1. SrTe3 (space group P-421m, #113): r2SCAN meta-GGA conduction-band effective mass 0.37 m_e